First-principles data

cobalt(II) chromate (space group Cmcm); DFT (r2SCAN); magnetization M: 0.17 μB/atom
Pt2NiGa (space group P4/mmm), Sn(Ga) center, substituted fraction x = 1/8; MACE-MPA-0 (machine-learned potential); energy of substitution: 0.52 eV
La5SnGe2 (space group Fmmm), neutral Vac(La) center (14-fold site), 32-atom cell, chemical potentials of the pure elements; SOGGA (remark: doubtful: it includes the strain energy of another functional's geometry); formation energy: 1.63 eV
CaPtSi (space group P21/c); DFT (r2SCAN); D(E) averaged from about 0.4 eV below to about 0.4 eV above EF: 0.247 states/eV per atom
Ti2Pt3Zn (space group C2/m), (100) slab, 8.2 Å thick; DFT (PBEsol); magnetization M: 0.06 μB/atom
MgAg2InF7 weberite, Al(In) center, substituted fraction x = 1/4; hybrid DFT (HSE06) (remark: doubtful: it includes the strain energy of another functional's geometry); energy of substitution: -4.34 eV
Hf8B5C3 (space group I4/mmm); hybrid DFT (HSE06) (remark: doubtful: it includes the strain energy of another functional's geometry); enthalpy of formation: -0.65 eV/atom
pyrite-type ferrous fluoride; DFT-LDA; highest spin moment of any atom: 3.815 μ_B [expt.: FeF2 (P42/mnm): ordered moment = 4 μB (for Fe, 23 K)]
InAlPAs (space group R3m); PBEsol0; calculated maximum bandgap in the neighbourhood of the Fermi energy: 2.140 eV; calculated HOMO-LUMO energy gap ΔEHL: 2.140 eV
spinel magnesium orthosilicate, Co(Mg) center, substituted fraction x = 1/16; optB88-vdW; calculated maximum bandgap in the neighbourhood of the Fermi energy: 1.701 eV; calculated HOMO-LUMO energy gap ΔEHL: 0.000 eV [expt.: undoped Mg2SiO4 (forsterite, Pnma): band gap = 8.8 eV]
HfZr3S6 (space group C2/m); HISS; D(E) averaged from about 0.4 eV below to about 0.4 eV above EF: 0.339 states/eV per atom
Hf3Zr3FeBi2 (space group P31m), Sc(Zr) center, substituted fraction x = 1/9; DFT (r2SCAN); energy of substitution: -0.39 eV